DFT results

| formula | system | method | remark | initial-state chemical shift of the O 1s binding energy from its mean in the defect-free film [eV] | initial-state ΔBE(O 1s) vs. the same atom without the defect [eV] |
|---|---|---|---|---|---|
| underdense amorphous InGaZnO4 of density 4.75 g/cm³ | O atom (bonded to 1 In and 2 Zn; 2.94 Å from the defect) at interstitial H (charge -1; as H on metal; nearest metals Zn at 1.7 Å, In at 1.9 Å, In at 3.4 Å, Zn at 3.5 Å and Ga at 3.5 Å) | DFT-r2SCAN | not checked against measurements; a learned potential made the glass; usually not the lowest form at this charge; includes a lasting rearrangement of the glass; without the cell's charged background, about 0.2 eV higher per unit of positive charge; with the core hole its sign may differ | -0.82 | -0.42 |